- ordered MoS0.75Se0.5Te0.75 [Pm]: PBE+D3(BJ) average electron effective mass 0.55 m_0
- WMo [Cmmm], -3.6% biaxial strain in the (001) plane, other dimensions held: DFT-PBE lowest zone-center optical phonon frequency (negative if imaginary) 154.5 cm⁻¹
- lonsdaleite Ge, [1-100]–[0001] shear strain: +1.5%: DFT-r2SCAN ΔE vs. the undeformed cell 0.714 meV atom⁻¹, shearing stress (τ) 0.669 GPa
- GaCuSiO4 [C2/m]: DFT-r2SCAN volume 10.2 Å^3/atom